Task: estimate the GGA-PBEsol result for the band of the bend of CH bonded to two C and Hf (the 6th highest in wavenumber of 6 such; 3 modes per cell) at the reacting site after the step O-H* + (O)2Hf(C5H5)(NMe2)* → (O)3Hf(C5H5)* + HNMe2 (earlier: HfCp(NMe2)3 binds at O-H and loses NMe2 as HNMe2, then the grafted group loses NMe2 as HNMe2 to another O-H) on amorphous SiO2 with 4.1 OH/nm² (supercell cross-section 1.5 nm²) (remark: not checked against measurements; one small patch, and a learned potential made the glass; the product may have lower forms; rough, from few k-points).
Answer: total in-plane IR intensity per cell (both components added) 7.8 km/mol